Computed values

r2SCAN run on As2CaO6 (#146) finished: heat of formation = -1.80 eV per atom
r2SCAN run on NiMn2S4 (Fd-3m) finished: heat of formation = -0.82 eV per atom
r2SCAN run on Y6O8(O2) (C2/m) finished: heat of formation = -3.58 eV per atom
r²SCAN+rVV10 run on copper metastannate (#9) finished: heat of formation = -1.38 eV per atom
r2SCAN run on MoFe3Au3ZnSn (P4mm) finished: heat of formation = -0.02 eV per atom
r2SCAN run on aluminium monoxycarbide (#122) finished: heat of formation = -1.41 eV per atom
r2SCAN run on Ga2Ge3RuTi3 (#4) finished: heat of formation = -0.47 eV per atom
r2SCAN run on Cl2F4K2Re (#136) finished: heat of formation = -2.38 eV per atom
r2SCAN run on BaS6Sb2Sn (#14) finished: heat of formation = -0.83 eV per atom
r²SCAN+U run on Cu8F60MnTa10 (#87) finished: heat of formation = -3.01 eV per atom
PBEsol run on Fe7Co3Al10 (P2/m) finished: heat of formation = -0.42 eV per atom
r²SCAN+rVV10 run on BGaO6Sn2 (#7) finished: heat of formation = -2.01 eV per atom
r2SCAN run on C5Ta2Ti4 (#12) finished: heat of formation = -0.96 eV per atom
r²SCAN+rVV10 run on O5SiSn3 (#62) finished: heat of formation = -1.91 eV per atom
r²SCAN+rVV10 run on In2O5Sn2 (#13) finished: heat of formation = -1.62 eV per atom
r²SCAN+rVV10 run on AlCu4P2 (#38) finished: heat of formation = -0.09 eV per atom
r2SCAN run on La3SbSi3 (#63) finished: heat of formation = -0.94 eV per atom
r2SCAN run on HfNbSi2 (#26) finished: heat of formation = -0.72 eV per atom
r²SCAN+rVV10 run on LaS4V (#2) finished: heat of formation = -1.52 eV per atom
r2SCAN run on AgCs2NO4 (#1), no spin finished: heat of formation = -0.94 eV per atom
r2SCAN run on ordered Sn0.125Ge0.875 (#215) finished: heat of formation = 0.04 eV per atom
r2SCAN run on FeHf2Nb (#129) finished: heat of formation = -0.03 eV per atom
r2SCAN run on Li4V3Mo5N12 (P321) finished: heat of formation = -0.92 eV per atom
PBEsol run on AlCuFeGe (#216) finished: heat of formation = -0.01 eV per atom
r²SCAN+U run on EuO4PrTi (#14) finished: heat of formation = -3.33 eV per atom
r2SCAN run on HfMn3N5Sr (#129) finished: heat of formation = -0.98 eV per atom
r2SCAN run on N6Ti3W (#147) finished: heat of formation = -1.24 eV per atom
r²SCAN+rVV10 run on Au3P4Sc2 (#2) finished: heat of formation = -0.72 eV per atom
r2SCAN run on Ca3GaLaSb4 (#14) finished: heat of formation = -1.10 eV per atom
r2SCAN run on BCTa2 (#63) finished: heat of formation = -0.74 eV per atom
r²SCAN+rVV10 run on FrCsPtSb2 (Cmcm) finished: heat of formation = -0.59 eV per atom
r²SCAN+rVV10 run on Al2GeSiTe6 (#148) finished: heat of formation = -0.31 eV per atom